Computed values

With r2SCAN+rVV10, we obtain for the (010) surface of Ba2YInSe5 (space group Cmc21) (ending in Se over InSe) an E − E$_{VBM}$ of occupied surface states of 0.62 eV and a direction-averaged surface stress (tensile positive) of 0.4 N/m.
Calculations on a dilute Si impurity in Hf$_2$C (space group Fd$\bar{3}$m) with DFT (r2SCAN) (remark: it replaces C; with a chemical potential of -2.32 eV for the replaced atom) yield a dissolution energy from the elemental solute of 0.53 eV.